{"formula": "Li2V3O5", "sg": "P42/m", "case": "transition: Néel", "xc": "r2SCAN+U fit to orders, Monte Carlo", "Néel point from a spin-model fit to magnetic orders [K]": 507}